{"formula": "Li2Cu3SbO8", "sg": "R-3, #148", "xc": "HSE06", "calculated smallest direct gap [eV]": 2.23, "calculated SOC-corrected band gap [eV]": 2.05, "calculated SOC-corrected minimum direct gap [eV]": 2.24}
{"formula": "Nd3Si2O8Cl", "sg": "Pnma", "xc": "HSE06", "remark": "4f levels left out", "calculated smallest direct gap [eV]": 6.06}
{"formula": "Mn5V(PO4)6", "sg": "P1", "xc": "r2SCAN+U", "calculated smallest direct gap [eV]": 0.96}
{"formula": "CeAsP4", "sg": "P21/m", "xc": "HSE06", "calculated smallest direct gap [eV]": 1.41}
{"formula": "In2SnMoO8", "sg": "Cmmm, #65", "xc": "HSE06", "calculated smallest direct gap [eV]": 2.64, "calculated SOC-corrected band gap [eV]": 2.26, "calculated SOC-corrected minimum direct gap [eV]": 2.64}
{"formula": "Tb(HSeO3)(SeO3)·2H2O", "sg": "P2_12_12_1, #19", "xc": "r2SCAN+rVV10", "remark": "4f levels left out", "calculated smallest direct gap [eV]": 5.17}
{"formula": "KBa3US6", "sg": "R-3c, #167", "xc": "HSE06", "calculated smallest direct gap [eV]": 2.73}
{"formula": "Sr2YAsO6", "sg": "Fm-3m", "xc": "HSE06", "calculated smallest direct gap [eV]": 5.83, "calculated SOC-corrected band gap [eV]": 5.82}
{"formula": "In3AsP2", "sg": "Cc, #9", "xc": "GW (G0W0 from r2SCAN)", "calculated smallest direct gap [eV]": 1.04, "quasiparticle residue at the top of the valence band": 0.76, "quasi-particle pole strength at the conduction band bottom": 0.78, "calculated SOC-corrected band gap [eV]": 0.99, "calculated SOC-corrected minimum direct gap [eV]": 0.99}
{"formula": "Na2LiCdF6", "sg": "P2_1/c, #14", "xc": "HSE06", "calculated smallest direct gap [eV]": 0.93}
{"formula": "La5C2I9", "sg": "P-1, #2", "xc": "HSE06", "calculated smallest direct gap [eV]": 2.00, "calculated SOC-corrected band gap [eV]": 1.99, "calculated SOC-corrected minimum direct gap [eV]": 1.99}
{"formula": "Sr3SeS2", "sg": "P-3m1", "xc": "HSE06", "calculated smallest direct gap [eV]": 3.74, "calculated SOC-corrected band gap [eV]": 3.10}
{"formula": "Mn(C3H6O)2(SCN)2", "sg": "P-1, #2", "xc": "r2SCAN+rVV10", "calculated smallest direct gap [eV]": 2.45}
{"formula": "sodium hydrogen difluoride", "sg": "I4/mcm, #140", "xc": "HSE06", "calculated smallest direct gap [eV]": 9.49, "calculated SOC-corrected band gap [eV]": 9.45}
{"formula": "K2MnF6", "sg": "Fm-3m", "xc": "r2SCAN+U", "calculated smallest direct gap [eV]": 4.13}
{"formula": "Cs2MgHf2Te6", "sg": "C2/m, #12", "xc": "r2SCAN+rVV10", "calculated smallest direct gap [eV]": 1.29, "calculated SOC-corrected band gap [eV]": 0.61}